DFT results

The Mössbauer hyperfine parameters of 193Ir in Sc2MgIr4Ga (space group P4/mmm) was studied in r2SCAN, where its Ir IS vs. Ir metal equals -0.01 mm/s. ordered ScIn0.25Al0.75 (space group Pmma) was studied in r2SCAN, where its volume per atom equals 20.0 Å^3/atom. Within r2SCAN, Na8P2S (space group C2/m) is found to have an E_hull of 33 meV atom⁻¹, a cohesive energy of 2.32 eV per atom and a density ρ of 1.85 g/cm³. KAs4O6(N3) (space group P6/mmm) was studied in r2SCAN, where its nearest-neighbour spacing d(N–N) equals 1.18 angstrom, its distance between the nearest arsenic and oxygen atoms equals 1.80 angstrom and its distance between the nearest potassium and oxygen atoms equals 3.08 angstrom. Within r2SCAN, CuNi3Pd2Te8 (space group R3m) is found to have a Ni spin moment magnitude (with SOC) of 0.14 μ_B and a spin contribution to the total magnetic moment with SOC of 0.18 μB per formula unit. Within r2SCAN shifted to the HSE06 gap + SOC, Na2NpN3 (space group C2/m) is found to have a static index of refraction (electronic only) of 2.72, a high-frequency relative permittivity of 7.40, a refractive index at 589 nm of 2.90, a birefringence Δn at long wavelengths of 0.740, a birefringence Δn at 589 nm of 0.963 and a direct absorption onset at α = 1 μm⁻¹ of 1.83 eV. Within r2SCAN+U+rVV10, MgVCl4 (space group P2/m) is found to have a m*_e (∥ layers) of 4.8 m_e, an electron DOS effective mass of 15 m_e, an effective density of states in the conduction band at 300 K of 1.4e+21 cm^-3, an energy distance to the next-lowest conduction band with the same spin orientation of 0.00 eV, an effective hole mass of 16 m_e and an effective hole mass in the layer plane of 12 m_e. Zr2Rh3In2 (space group R-3m) was studied in r2SCAN, where its magnitude of e²qQ/h at the In site equals 173 MHz and its highest nuclear quadrupole resonance frequency of indium equals 28.9 MHz. Within r2SCAN+U, Ag2MgCoF6 (space group P21/c) is found to have a second-order elastic constant C44 of 29.6 GPa, a second-order elastic constant C55 of 29.0 GPa, a second-order elastic constant C66 of 24.9 GPa, a second-order elastic constant C15 of 0.2 GPa, a second-order elastic constant C25 of 1.6 GPa and a second-order elastic constant C35 of -0.8 GPa. Within r2SCAN+rVV10, La2TeS2 (space group Immm) is found to have a distance between the nearest lanthanum and sulfur atoms of 2.86 angstrom and a distance between the nearest lanthanum and tellurium atoms of 3.24 angstrom. Within r2SCAN+rVV10, SrIr (space group P63/mmc) is found to have a dip position in the reflection spectrum of 390 nm and a reflectivity at the dip of 33 %. Within r2SCAN, ScCoBC (space group P4/nmm) is found to have a Sc 3d electron count per atom (filled states) of 1.7, a mean energy of the filled scandium 3d states measured from the Fermi level of -2.87 eV, a Co 3d electron count per atom (filled states) of 7.7, a mean energy of the filled cobalt 3d states measured from the Fermi level of -2.61 eV, a B 2p electron count per atom (filled states) of 2.6 and a C 2p electron count per atom (filled states) of 3.4.